DFT results

| formula | space group | system | method | remark | result |
|---|---|---|---|---|---|
| rhombohedral ScF3 | R-3c | - | PBEsol | - | calculated largest eigenvalue gap in the neighborhood of the Fermi level 6.315 eV; calculated electronic gap between occupied and empty levels 6.315 eV |
| Tl2ReCl2Br4 | C2/m | (001) surface, 11.8 Å film | r2SCAN+rVV10 | not the ground state | E_surf 0.17 J m⁻² |